DFT results

| Compound | Symmetry | Method | Remark | ΔH_mix relative to Ge4S2SeTe (Pm) and Ge4O2SeTe (Pm) [meV atom⁻¹] |
|---|---|---|---|---|
| Ge4SOSeTe | Pm | optB86b-vdW | doubtful: the cell and its end members may not have kept one structure | 33.55 |